Calculated properties

When CoMg2O6Sr3 [#5] is calculated with HSE, the electron effective mass m* is 0.46 m₀.
We ran r²SCAN on BaTiNb2O8 [C2/m] (remark: doubtful) and found that its electron effective mass m* is 1.41 m₀.
We ran GGA-PBEsol on Na2PSe4Tl [#121] and found that its electron effective mass m* is 0.90 m₀.
When CaO4Ra3 [#65] is calculated with r2SCAN+D4, the electron effective mass m* is 0.52 m₀.
When Br6InRb2Sc [#148] is calculated with optPBE-vdW (remark: doubtful), the electron effective mass m* is 1.59 m₀.
When Pb7S2Se2Te3 [#12] is calculated with GGA-PBEsol (remark: doubtful: the gap is so narrow that the bands may be inverted), the electron effective mass m* is 0.12 m₀.
When NaAlI4 [I-4] is calculated with GGA-PBEsol, the electron effective mass m* is 0.39 m₀.
We ran r2SCAN-L on I6MgRhTl [#149] and found that its electron effective mass m* is 0.92 m₀.
We ran vdW-DF-cx on Bi3InSe3Te3 [#160] and found that its electron effective mass m* is 0.19 m₀.
We ran r2SCAN+D3(BJ) on Ge2H3KO5 [#1] (remark: doubtful) and found that its electron effective mass m* is 0.53 m₀.
When ordered Cs0.5K0.5C4N3 [#8] is calculated with AM05 (remark: doubtful), the electron effective mass m* is 4.82 m₀.
We ran optB86b-vdW on HfSnSSe3 [Cm] (remark: doubtful) and found that its electron effective mass m* is 0.40 m₀.
We ran TASK on RbNa2CuO2 [I4mm] and found that its electron effective mass m* is 0.76 m₀.
When MoW3S12 [P4] is calculated with TM, the electron effective mass m* is 0.42 m₀.
We ran HSE on ordered Sc0.25In0.25Al0.5N [#115] and found that its electron effective mass m* is 0.28 m₀.
When ordered SnPtS3Te0.5Se0.5 [#8] is calculated with BEEF-vdW, the electron effective mass m* is 0.67 m₀.
When Mg4Sn3GeN8 [P1] is calculated with GGA-PBEsol, the electron effective mass m* is 0.17 m₀.
We ran SCAN on MgSnS2 [P3m1] (remark: doubtful) and found that its electron effective mass m* is 0.57 m₀.
We ran PBEsol+D3(BJ) on ordered NaLaSe0.5S1.5 [#8] (remark: doubtful) and found that its electron effective mass m* is 0.52 m₀.
When KRb4CuO2Se [P4/mmm] is calculated with PBEsol+U, the electron effective mass m* is 0.45 m₀.
We ran AK13 on MgPb4S5 [#71] and found that its electron effective mass m* is 0.37 m₀.
When Cd4S2SeTe [Amm2] is calculated with TASK, the electron effective mass m* is 0.17 m₀.
When caesium hexabromoniobate(V) [#166] is calculated with GGA-PBEsol, the electron effective mass m* is 0.71 m₀.
When H4MgNa2 [#139] is calculated with HSE (remark: doubtful), the electron effective mass m* is 0.57 m₀.
We ran MVS on chalcopyrite zinc silicon nitride and found that its electron effective mass m* is 0.37 m₀.
When AuRbSeTe2 [#15] is calculated with r2SCAN+D3(BJ)-ATM, the electron effective mass m* is 0.63 m₀.
When Sc4Se4TeS [C2/m] is calculated with GGA-PBEsol, the electron effective mass m* is 0.40 m₀.
When Br2CaClK [#63] is calculated with GGA-PBEsol, the electron effective mass m* is 0.74 m₀.
We ran GGA-PBEsol on Cs2RbPF6 [Fm-3m] (remark: doubtful) and found that its electron effective mass m* is 1.12 m₀.
When AsCa4ClS2 [#139] is calculated with mTASK, the electron effective mass m* is 0.45 m₀.
We ran r2SCAN+D3(BJ) on ordered LiMg0.5Zn0.5H3 [#146] and found that its electron effective mass m* is 0.42 m₀.
When Cl6MgRbSb [#149] is calculated with MS-B86bl, the electron effective mass m* is 1.78 m₀.